Formula & Symmetry & Method & Result \\
\hline
monoclinic Sn$_2$PtMg$_2$ & C2/m, #12 & DFT (r2SCAN) & nearest-neighbour Pt–Sn distance 2.71 Å; nearest-neighbour Mg–Pt distance 2.79 Å \\
triclinic C$_{10}$H$_{13}$BiCl$_2$O$_2$ & P-1, #2 & r²SCAN+rVV10 & nearest-neighbour H–C distance 1.08 Å; closest C–C contact distance 1.39 Å; nearest-neighbour C–O distance 1.43 Å; nearest-neighbour C–Bi distance 2.25 Å; nearest-neighbour H–Cl distance 2.54 Å \\
NaTl2SbO6 & R3 & DFT (r2SCAN) & nearest-neighbour Sb–O distance 1.99 Å; nearest-neighbour Tl–O distance 2.17 Å; nearest-neighbour Na–O distance 2.27 Å \\
Tl2CuMgCl5 & Cmc21 & r²SCAN+rVV10 & nearest-neighbour Cu–Cl distance 2.21 Å; nearest-neighbour Mg–Cl distance 2.46 Å; nearest-neighbour Tl–Cl distance 3.06 Å \\
tetragonal CoTlLi$_2$O$_4$ & I-42m, #121 & r²SCAN+U & nearest-neighbour Co–O distance 1.86 Å; nearest-neighbour Li–O distance 1.97 Å; nearest-neighbour Tl–O distance 2.17 Å \\
cubic Mn$_2$NiS$_4$ & Fd-3m, #227 & DFT (r2SCAN) & nearest-neighbour Ni–S distance 2.20 Å; nearest-neighbour Mn–S distance 2.41 Å \\
cubic YHO & F-43m, #216 & DFT (r2SCAN) & nearest-neighbour Y–H distance 2.28 Å; nearest-neighbour Y–O distance 2.28 Å \\
Nb12PtIn3 & Pmmm & DFT (r2SCAN) & closest Nb–Nb contact distance 2.47 Å; nearest-neighbour Nb–Pt distance 2.89 Å; nearest-neighbour Nb–In distance 2.92 Å \\
NdNi4Si & Cmmm & DFT (r2SCAN) & nearest-neighbour Ni–Si distance 2.35 Å; nearest-neighbour Nd–Ni distance 2.81 Å \\
monoclinic In$_2$Zn$_3$Ag$_8$ & P2/m, #10 & DFT (r2SCAN) & nearest-neighbour Ag–Zn distance 2.67 Å; nearest-neighbour Ag–In distance 2.87 Å \\
monoclinic Bi$_4$ScY$_2$Ca & P2/m, #10 & r²SCAN+rVV10 & nearest-neighbour Sc–Bi distance 3.06 Å; nearest-neighbour Y–Bi distance 3.10 Å; nearest-neighbour Ca–Bi distance 3.14 Å \\
triclinic C$_{16}$H$_{12}$BrN$_3$S & P-1, #2 & r²SCAN+rVV10 & nearest-neighbour C–H distance 1.08 Å; closest C–C contact distance 1.22 Å; nearest-neighbour C–N distance 1.34 Å; nearest-neighbour N–S distance 1.61 Å; nearest-neighbour C–Br distance 1.89 Å \\
Cs2In2Cl5 & Imma & r²SCAN+rVV10 & nearest-neighbour In–Cl distance 2.62 Å; nearest-neighbour Cs–Cl distance 3.58 Å \\
rhombohedral PtBaSi$_2$ & R-3m, #166 & DFT (r2SCAN) & nearest-neighbour Pt–Si distance 2.49 Å; nearest-neighbour Ba–Si distance 3.32 Å \\
trigonal PuLiRbCl$_6$ & P-31c, #163 & r²SCAN+U & nearest-neighbour Li–Cl distance 2.59 Å; nearest-neighbour Pu–Cl distance 2.61 Å; nearest-neighbour Rb–Cl distance 3.30 Å \\
C10H4ClNO2S2 & Pnma & r²SCAN+rVV10 & nearest-neighbour C–H distance 1.08 Å; nearest-neighbour C–O distance 1.22 Å; nearest-neighbour C–N distance 1.33 Å; closest C–C contact distance 1.39 Å; nearest-neighbour N–S distance 1.60 Å; nearest-neighbour C–S distance 1.67 Å \\